Calculated properties

TASK on r²SCAN geometries run on MgZnO2 (Pmc21) with Nb on 6.25% of the Mg sites (1.3×10²¹ cm⁻³), ordered alloy, periodic array of neutral dopants, at the undoped r2SCAN lattice, no spin-orbit coupling (remark: the same calculation in HSE06 missed its lab check) finished: calculated change in the band gap (undoped host with as many electrons in jellium) = -0.095 eV, rise of the absorption edge (undoped host with as many electrons in jellium) = 0.948 eV, optical effective mass (undoped host with as many electrons in jellium) = 0.512 m_e, unscreened plasma energy (undoped host with as many electrons in jellium) = 1.89 eV
LAK on r²SCAN geometries run on selenium-doped cubic BN (space group F-43m), 6.25% N-site substitution, 5.3×10²¹ cm⁻³, periodic neutral impurities, r2SCAN lattice of the undoped host, spin-orbit coupling neglected (remark: the same calculation in HSE06 missed its lab check) finished: calculated change in the band gap (undoped host with as many electrons in jellium) = -0.099 eV, optical effective mass (undoped host with as many electrons in jellium) = 0.482 m_e, unscreened plasma energy (undoped host with as many electrons in jellium) = 3.90 eV
r²SCAN run on InGaZnO4 (R3m) with W on 6.25% of the Zn sites (7.7×10²⁰ cm⁻³), crystal with Ga and Zn in separate layers, periodic array of neutral dopants, at the undoped r2SCAN lattice, site symmetry 3m, no spin-orbit coupling (remark: the same calculation in HSE06 missed its lab check) finished: calculated change in the band gap (undoped host with as many electrons in jellium) = 0.000 eV, rise of the absorption edge (undoped host with as many electrons in jellium) = 1.447 eV, optical effective mass (undoped host with as many electrons in jellium) = 0.497 m_e, unscreened plasma energy (undoped host with as many electrons in jellium) = 2.06 eV
LAK on r²SCAN geometries run on BAs (F-43m) with 6.25% of the B atoms replaced by Ge (2.3×10²¹ cm⁻³), periodic neutral impurities, r2SCAN lattice of the undoped host, spin-orbit coupling neglected (remark: the same calculation in HSE06 missed its lab check) finished: calculated change in the band gap (undoped host with as many electrons in jellium) = -0.019 eV, optical effective mass (undoped host with as many electrons in jellium) = 0.419 m_e, unscreened plasma energy (undoped host with as many electrons in jellium) = 2.74 eV
TASK on r²SCAN geometries run on rutile GeO2 (P42/mnm) with F on 3.12% of the O sites (2.2×10²¹ cm⁻³), periodic array of neutral dopants, at the undoped r2SCAN lattice, no spin-orbit coupling (remark: the same calculation in HSE06 missed its lab check) finished: calculated change in the band gap (undoped host with as many electrons in jellium) = -0.020 eV, rise of the absorption edge (undoped host with as many electrons in jellium) = 1.791 eV, optical effective mass (undoped host with as many electrons in jellium) = 0.559 m_e, unscreened plasma energy (undoped host with as many electrons in jellium) = 2.35 eV